Relaxed structures from a DFT study of Zn on Si's site at the 90° Shockley partial in Si (Fd-3m)

They can include metastable forms and reference structures, such as a clean host or a free molecule. Learned potentials proposed many of the starting structures, and made any amorphous part.

The defect in the dipole's cell (Si575Zn, charge -1, net moment 1 μB), relaxed in r2SCAN:
576
Lattice="18.8602 -18.9094 0.0129 21.0645 18.9094 -0.0214 0 0 15.3992" pbc="T T T"
Si 19.639 -16.151 0.017
Si 21.828 -15.351 0.018
Si 15.077 -12.989 0.011
Si 21.738 -12.994 0.013
Si 17.297 -12.199 0.013
Si 23.923 -12.166 0.011
Si 10.551 -9.861 0.012
Si 17.265 -9.833 0.011
Si 23.897 -9.825 0.008
Si 19.489 -9.051 0.01
Si 19.52 -6.69 0.011
Si 26.123 -6.707 0
Si 8.257 -5.884 0.009
Si 15.071 -5.893 0.004
Si 21.747 -5.903 0.008
Si 28.336 -5.945 0.019
Si 28.375 -3.606 0.029
Si 15.169 -3.527 0.003
Si 21.853 -3.543 0.008
Si 3.674 -2.759 0.02
Si 17.443 -2.754 0.005
Si 24.087 -2.756 0.002
Si 17.742 -0.405 0.014
Si 1.077 0.395 0.032
Si 19.982 0.397 -0.003
Si 20.269 2.747 0.007
Si 34.025 2.727 0.009
Si 7.341 2.789 0.001
Si 13.748 2.895 0.017
Si 22.522 3.537 0.009
Si 15.957 3.607 0.008
Si 36.233 3.555 -0.004
Si 29.371 5.822 0.014
Si 16.018 5.942 0.01
Si 22.624 5.897 0.005
Si 18.229 6.712 0.004
Si 24.871 6.668 0.009
Si 31.615 6.65 -0.004
Si 24.896 9.037 0.003
Si 11.642 9.063 -0.008
Si 18.246 9.059 0.006
Si 13.845 9.835 0.028
Si 20.455 9.849 -0.001
Si 27.13 9.824 0.014
Si 20.417 12.205 -0.003
Si 27.101 12.201 0
Si 16.008 12.954 -0.008
Si 22.627 12.993 -0.005
Si 22.53 15.352 -0.006
Si 18.085 16.139 -0.008
Si 30.572 -2.825 0.14
Si 3.343 -0.4 0.081
Si 7.628 0.426 0.071
Si 29.379 3.426 0.064
Si 13.814 12.17 0.063
Si 13.35 0.613 0.263
Si 31.035 -0.554 0.584
Si 11.136 0.616 1.254
Si 33.249 -0.582 1.658
Si 11.719 -3.423 1.805
Si 10.581 2.867 1.76
Si 16.321 -16.144 1.94
Si 18.522 -15.347 1.943
Si 18.421 -12.99 1.937
Si 25.025 -12.962 1.922
Si 13.917 -12.225 1.935
Si 20.628 -12.203 1.936
Si 13.906 -9.842 1.928
Si 20.594 -9.848 1.933
Si 27.187 -9.82 1.908
Si 22.8 -9.053 1.934
Si 29.404 -9.093 1.928
Si 9.432 -9.043 1.941
Si 16.142 -9.049 1.938
Si 29.395 -6.773 1.936
Si 16.172 -6.677 1.94
Si 22.825 -6.706 1.933
Si 9.434 -6.638 1.928
Si 18.418 -5.902 1.937
Si 25.037 -5.932 1.926
Si 11.686 -5.823 1.868
Si 25.119 -3.589 1.928
Si 4.829 -3.537 1.948
Si 18.522 -3.539 1.94
Si 33.708 -2.865 1.927
Si 20.773 -2.751 1.931
Si 14.057 -2.7 1.908
Si 27.687 -0.527 1.886
Si 21.055 -0.4 1.914
Si 23.329 0.382 1.866
Si 37.694 0.403 1.916
Si 23.638 2.731 1.919
Si 4.076 2.759 1.933
Si 16.972 2.757 1.937
Si 19.2 3.546 1.934
Si 25.939 3.47 1.918
Si 32.776 3.453 1.923
Si 6.227 3.606 1.904
Si 12.715 3.73 1.921
Si 32.752 5.843 1.917
Si 19.301 5.901 1.929
Si 26.001 5.851 1.921
Si 12.737 6.037 1.931
Si 14.951 6.742 1.935
Si 21.527 6.694 1.928
Si 8.343 6.767 1.862
Si 28.27 9.019 1.936
Si 14.951 9.071 1.946
Si 21.556 9.055 1.926
Si 23.782 9.841 1.925
Si 17.15 9.853 1.929
Si 17.108 12.197 1.927
Si 23.753 12.207 1.923
Si 19.301 12.992 1.922
Si 25.976 13.006 1.925
Si 19.198 15.343 1.914
Si 21.386 16.143 1.915
Si 21.068 18.502 1.926
Si 31.577 -5.977 2.019
Si 27.326 -2.832 1.956
Si 7.053 -2.708 1.955
Si 14.532 -0.372 2.009
Si 4.476 0.412 2
Si 16.75 0.402 1.961
Si 30.514 2.649 1.998
Si 28.263 6.617 1.957
Si 31.53 -3.645 2.095
Si 6.79 -0.341 2.106
Zn 29.858 0.384 2.434
Si 11.235 -0.342 3.462
Si 34.21 0.343 3.67
Si 9.47 3.682 3.695
Si 26.089 -9.072 3.841
Si 12.777 -9.028 3.845
Si 12.792 -6.629 3.824
Si 24.076 -2.763 3.849
Si 10.657 -2.648 3.752
Si 24.322 -0.409 3.819
Si 36.534 -0.411 3.78
Si 26.559 0.324 3.756
Si 1.095 0.402 3.844
Si 33.988 2.715 3.824
Si 13.689 2.783 3.827
Si 22.536 3.534 3.842
Si 36.211 3.534 3.838
Si 22.636 5.898 3.846
Si 9.452 6.007 3.764
Si 31.611 6.636 3.85
Si 24.885 6.673 3.84
Si 18.235 9.041 3.849
Si 24.913 9.051 3.843
Si 20.407 12.195 3.846
Si 27.145 12.248 3.844
Si 22.616 12.983 3.845
Si 22.511 15.34 3.839
Si 18.089 16.152 3.835
Si 19.646 -16.147 3.867
Si 21.832 -15.345 3.869
Si 15.067 -13.007 3.857
Si 21.734 -12.994 3.862
Si 17.29 -12.213 3.861
Si 23.927 -12.197 3.857
Si 10.549 -9.871 3.862
Si 23.89 -9.855 3.856
Si 17.264 -9.847 3.858
Si 19.488 -9.061 3.858
Si 19.521 -6.701 3.857
Si 26.093 -6.745 3.853
Si 28.308 -6.036 3.861
Si 15.054 -5.867 3.863
Si 21.745 -5.907 3.856
Si 8.32 -5.805 3.862
Si 28.322 -3.729 3.873
Si 21.85 -3.551 3.853
Si 34.793 -3.596 3.871
Si 15.128 -3.491 3.869
Si 8.307 -3.39 3.853
Si 3.648 -2.768 3.863
Si 17.422 -2.741 3.866
Si 3.329 -0.408 3.869
Si 17.727 -0.392 3.921
Si 13.432 0.426 3.9
Si 19.999 0.395 3.871
Si 20.281 2.747 3.854
Si 27.031 2.66 3.86
Si 7.297 2.891 3.856
Si 29.377 3.383 3.933
Si 15.906 3.555 3.857
Si 29.366 5.794 3.909
Si 15.995 5.908 3.858
Si 18.211 6.69 3.852
Si 11.644 6.773 3.852
Si 11.638 9.093 3.859
Si 13.852 9.827 3.874
Si 20.445 9.838 3.85
Si 27.152 9.854 3.851
Si 13.828 12.153 3.903
Si 16.007 12.969 3.859
Si 30.438 -2.822 4.048
Si 7.704 0.601 4.122
Si 29.858 -0.583 4.621
Si 9.907 0.607 5.123
Si 27.669 -0.628 5.568
Si 10.448 2.85 5.627
Si 11.708 -3.433 5.738
Si 33.386 -0.427 5.718
Si 37.681 0.393 5.699
Si 8.358 6.745 5.714
Si 21.09 18.509 5.739
Si 16.3 -16.154 5.785
Si 18.508 -15.359 5.792
Si 18.413 -12.999 5.789
Si 25.024 -12.948 5.796
Si 13.939 -12.206 5.782
Si 20.622 -12.211 5.788
Si 20.586 -9.856 5.786
Si 13.915 -9.83 5.769
Si 27.195 -9.832 5.761
Si 22.793 -9.066 5.78
Si 29.4 -9.067 5.796
Si 9.429 -9.047 5.787
Si 16.15 -9.047 5.781
Si 16.18 -6.68 5.777
Si 22.812 -6.721 5.783
Si 29.396 -6.746 5.805
Si 9.432 -6.646 5.784
Si 25.021 -5.953 5.778
Si 31.598 -5.996 5.845
Si 18.424 -5.905 5.781
Si 11.679 -5.83 5.762
Si 4.813 -3.554 5.778
Si 25.077 -3.62 5.783
Si 18.532 -3.546 5.779
Si 27.281 -2.908 5.781
Si 20.782 -2.753 5.779
Si 33.69 -2.788 5.785
Si 7.023 -2.711 5.769
Si 14.017 -2.694 5.817
Si 21.07 -0.403 5.788
Si 4.316 0.405 5.819
Si 16.592 0.408 5.845
Si 23.312 0.395 5.763
Si 23.618 2.745 5.774
Si 4.08 2.77 5.781
Si 16.96 2.751 5.784
Si 19.196 3.538 5.775
Si 25.901 3.504 5.759
Si 32.856 3.506 5.784
Si 6.237 3.627 5.799
Si 12.662 3.584 5.754
Si 12.706 5.929 5.762
Si 19.299 5.898 5.776
Si 25.984 5.876 5.772
Si 32.784 5.88 5.771
Si 14.917 6.7 5.783
Si 21.529 6.685 5.771
Si 28.237 6.656 5.798
Si 14.934 9.041 5.795
Si 21.556 9.046 5.771
Si 28.259 9.043 5.783
Si 17.142 9.822 5.774
Si 23.782 9.829 5.769
Si 17.111 12.165 5.768
Si 23.748 12.195 5.766
Si 19.298 12.99 5.769
Si 25.969 12.991 5.767
Si 19.202 15.348 5.761
Si 21.393 16.145 5.764
Si 31.565 -3.674 5.892
Si 6.525 -0.376 5.881
Si 14.268 -0.333 5.946
Si 30.638 2.666 5.884
Si 31.209 0.359 6.231
Si 9.812 -0.373 7.309
Si 10.405 -2.681 7.595
Si 24.437 -0.412 7.648
Si 26.749 0.323 7.555
Si 34.506 0.366 7.602
Si 9.466 3.673 7.587
Si 9.444 5.996 7.641
Si 19.642 -16.151 7.716
Si 21.83 -15.35 7.718
Si 15.071 -12.997 7.712
Si 21.74 -12.993 7.713
Si 17.292 -12.203 7.715
Si 23.924 -12.164 7.712
Si 10.548 -9.866 7.714
Si 17.262 -9.838 7.711
Si 23.9 -9.822 7.708
Si 12.784 -9.052 7.695
Si 19.487 -9.053 7.711
Si 26.107 -9.041 7.686
Si 12.813 -6.666 7.673
Si 19.518 -6.693 7.711
Si 26.128 -6.701 7.701
Si 8.256 -5.884 7.707
Si 15.069 -5.895 7.704
Si 21.745 -5.904 7.709
Si 28.341 -5.933 7.725
Si 28.385 -3.588 7.733
Si 34.798 -3.63 7.683
Si 8.181 -3.511 7.697
Si 15.168 -3.529 7.703
Si 21.848 -3.545 7.711
Si 3.673 -2.76 7.717
Si 17.441 -2.755 7.704
Si 24.08 -2.757 7.703
Si 17.742 -0.405 7.712
Si 36.717 -0.409 7.662
Si 1.078 0.395 7.724
Si 19.983 0.397 7.693
Si 20.269 2.747 7.704
Si 27.026 2.685 7.667
Si 34.015 2.704 7.709
Si 7.341 2.788 7.7
Si 13.749 2.894 7.715
Si 29.336 3.428 7.736
Si 22.523 3.537 7.699
Si 36.224 3.547 7.703
Si 15.958 3.607 7.706
Si 29.36 5.825 7.716
Si 16.018 5.942 7.707
Si 22.623 5.897 7.701
Si 31.609 6.641 7.695
Si 11.648 6.738 7.683
Si 18.229 6.712 7.702
Si 24.871 6.666 7.7
Si 24.895 9.036 7.699
Si 11.644 9.059 7.691
Si 18.247 9.059 7.703
Si 13.849 9.826 7.725
Si 20.456 9.848 7.697
Si 27.128 9.826 7.709
Si 20.417 12.205 7.693
Si 27.1 12.202 7.699
Si 16.016 12.944 7.689
Si 22.627 12.992 7.693
Si 22.529 15.351 7.69
Si 18.096 16.135 7.688
Si 3.344 -0.4 7.777
Si 7.627 0.425 7.77
Si 13.823 12.158 7.757
Si 30.597 -2.845 7.857
Si 13.351 0.613 7.961
Si 31.151 -0.608 8.401
Si 11.136 0.615 8.953
Si 33.35 -0.605 9.383
Si 11.718 -3.423 9.504
Si 10.581 2.866 9.459
Si 16.327 -16.145 9.638
Si 18.527 -15.345 9.642
Si 18.425 -12.989 9.636
Si 25.026 -12.963 9.622
Si 13.896 -12.256 9.635
Si 20.631 -12.199 9.635
Si 13.892 -9.863 9.627
Si 20.598 -9.843 9.632
Si 27.188 -9.823 9.607
Si 16.132 -9.062 9.637
Si 29.406 -9.099 9.626
Si 9.43 -9.041 9.639
Si 22.806 -9.044 9.634
Si 29.4 -6.78 9.634
Si 16.165 -6.686 9.64
Si 22.834 -6.694 9.632
Si 9.433 -6.636 9.628
Si 18.412 -5.907 9.637
Si 25.049 -5.912 9.626
Si 11.685 -5.822 9.567
Si 25.137 -3.561 9.628
Si 4.827 -3.536 9.647
Si 18.516 -3.543 9.641
Si 33.746 -2.899 9.633
Si 20.766 -2.753 9.632
Si 14.056 -2.699 9.607
Si 21.042 -0.4 9.617
Si 27.602 -0.434 9.588
Si 23.311 0.387 9.57
Si 37.712 0.403 9.61
Si 23.625 2.737 9.619
Si 4.077 2.758 9.632
Si 16.973 2.758 9.636
Si 32.732 3.382 9.626
Si 19.202 3.546 9.633
Si 25.92 3.484 9.616
Si 6.228 3.604 9.604
Si 12.716 3.729 9.62
Si 32.72 5.798 9.617
Si 19.301 5.902 9.628
Si 25.991 5.862 9.621
Si 12.738 6.035 9.63
Si 14.953 6.738 9.634
Si 21.528 6.694 9.627
Si 8.344 6.764 9.562
Si 28.266 9.028 9.634
Si 14.955 9.065 9.645
Si 21.555 9.055 9.625
Si 17.153 9.849 9.629
Si 23.782 9.839 9.624
Si 17.113 12.192 9.627
Si 23.752 12.206 9.622
Si 19.306 12.988 9.621
Si 25.975 13.007 9.624
Si 19.204 15.339 9.614
Si 21.39 16.141 9.614
Si 21.081 18.501 9.622
Si 31.591 -6.012 9.72
Si 27.354 -2.792 9.658
Si 7.052 -2.707 9.654
Si 14.532 -0.372 9.708
Si 4.473 0.411 9.699
Si 16.75 0.403 9.66
Si 30.38 2.644 9.724
Si 28.252 6.629 9.655
Si 31.57 -3.688 9.786
Si 6.787 -0.341 9.805
Si 29.796 0.338 10.026
Si 11.235 -0.341 11.161
Si 34.275 0.341 11.38
Si 9.47 3.68 11.394
Si 26.089 -9.073 11.538
Si 12.776 -9.03 11.544
Si 26.092 -6.746 11.55
Si 12.791 -6.63 11.522
Si 24.073 -2.761 11.549
Si 10.657 -2.647 11.452
Si 24.296 -0.406 11.528
Si 36.576 -0.413 11.484
Si 1.096 0.402 11.548
Si 26.517 0.362 11.487
Si 33.992 2.706 11.523
Si 13.69 2.783 11.527
Si 22.535 3.536 11.55
Si 36.214 3.534 11.532
Si 22.634 5.9 11.548
Si 9.452 6.004 11.463
Si 24.883 6.674 11.547
Si 24.912 9.053 11.546
Si 20.408 12.194 11.549
Si 27.143 12.252 11.544
Si 22.617 12.982 11.546
Si 22.511 15.339 11.541
Si 18.102 16.146 11.539
Si 19.649 -16.147 11.566
Si 21.834 -15.345 11.568
Si 15.067 -13.009 11.555
Si 21.736 -12.994 11.56
Si 17.29 -12.213 11.559
Si 23.927 -12.197 11.556
Si 10.547 -9.87 11.559
Si 23.891 -9.854 11.555
Si 17.263 -9.848 11.557
Si 19.488 -9.061 11.557
Si 19.521 -6.701 11.556
Si 28.306 -6.044 11.554
Si 15.053 -5.868 11.562
Si 21.745 -5.906 11.555
Si 8.319 -5.803 11.561
Si 28.325 -3.737 11.564
Si 21.847 -3.551 11.552
Si 34.81 -3.611 11.585
Si 15.126 -3.491 11.569
Si 8.307 -3.388 11.552
Si 3.648 -2.769 11.564
Si 17.419 -2.741 11.567
Si 3.329 -0.408 11.571
Si 17.723 -0.392 11.622
Si 13.432 0.426 11.6
Si 19.995 0.397 11.575
Si 20.28 2.748 11.557
Si 26.991 2.692 11.578
Si 7.296 2.89 11.555
Si 15.907 3.555 11.557
Si 29.356 5.824 11.61
Si 15.996 5.908 11.56
Si 31.609 6.635 11.55
Si 18.212 6.69 11.553
Si 11.645 6.769 11.551
Si 18.236 9.041 11.552
Si 11.64 9.088 11.558
Si 13.857 9.815 11.577
Si 20.445 9.837 11.552
Si 27.15 9.859 11.552
Si 13.839 12.137 11.609
Si 16.016 12.957 11.563
Si 30.459 -2.874 11.719
Si 29.327 3.426 11.671
Si 7.702 0.599 11.822
Si 29.893 -0.624 12.218
Si 9.907 0.606 12.823
Si 27.691 -0.622 13.238
Si 10.448 2.85 13.327
Si 11.708 -3.432 13.437
Si 33.416 -0.422 13.401
Si 37.686 0.395 13.415
Si 8.357 6.744 13.413
Si 21.093 18.509 13.447
Si 16.304 -16.152 13.482
Si 18.511 -15.357 13.488
Si 18.415 -12.998 13.487
Si 25.024 -12.948 13.495
Si 13.943 -12.203 13.479
Si 20.623 -12.209 13.486
Si 20.588 -9.854 13.485
Si 13.916 -9.827 13.467
Si 27.194 -9.833 13.459
Si 22.795 -9.063 13.479
Si 29.4 -9.071 13.492
Si 9.429 -9.045 13.486
Si 16.151 -9.046 13.479
Si 29.396 -6.751 13.5
Si 16.181 -6.679 13.476
Si 22.815 -6.717 13.481
Si 9.432 -6.644 13.482
Si 31.598 -6.001 13.539
Si 18.425 -5.904 13.48
Si 25.025 -5.948 13.475
Si 11.679 -5.829 13.461
Si 4.813 -3.554 13.479
Si 25.085 -3.613 13.478
Si 18.532 -3.546 13.478
Si 27.294 -2.906 13.47
Si 20.781 -2.752 13.479
Si 33.686 -2.788 13.481
Si 7.023 -2.71 13.469
Si 14.017 -2.693 13.517
Si 21.068 -0.402 13.491
Si 4.315 0.405 13.521
Si 16.59 0.409 13.546
Si 23.31 0.396 13.48
Si 23.616 2.746 13.485
Si 4.079 2.769 13.481
Si 16.959 2.751 13.485
Si 19.196 3.539 13.478
Si 25.899 3.508 13.498
Si 32.863 3.513 13.478
Si 6.236 3.626 13.499
Si 12.661 3.584 13.454
Si 12.705 5.929 13.463
Si 19.299 5.899 13.478
Si 25.983 5.879 13.483
Si 32.787 5.886 13.47
Si 14.917 6.699 13.486
Si 21.528 6.686 13.475
Si 28.235 6.665 13.508
Si 14.934 9.039 13.502
Si 21.556 9.047 13.474
Si 28.258 9.05 13.483
Si 17.142 9.82 13.479
Si 23.782 9.829 13.473
Si 17.113 12.163 13.478
Si 23.748 12.195 13.468
Si 19.299 12.989 13.473
Si 25.969 12.991 13.469
Si 19.204 15.347 13.47
Si 21.394 16.145 13.468
Si 31.561 -3.68 13.597
Si 6.524 -0.376 13.582
Si 14.267 -0.332 13.646
Si 30.639 2.689 13.574
Si 31.236 0.379 13.821
Si 9.813 -0.373 15.009
Si 10.406 -2.681 15.295
Si 24.471 -0.414 15.344
Si 26.805 0.296 15.279
Si 34.478 0.38 15.315
Si 9.466 3.675 15.287
Si 9.443 5.997 15.341
Si 12.787 -9.047 15.394
Si 26.105 -9.045 15.384
Si 12.815 -6.663 15.372
Si 34.782 -3.618 15.391
Si 8.182 -3.511 15.397
Si 36.695 -0.406 15.37
Si 27.066 2.665 15.382
Si 11.647 6.741 15.383
